- YHf2ZrN4 (P63/mmc), (0001) surface: DFT (r2SCAN) surface energy 2.2 J/m2
- Mn3Co4Ge6 (No. 35), (001) face: RPBE surface energy 1.1 J/m2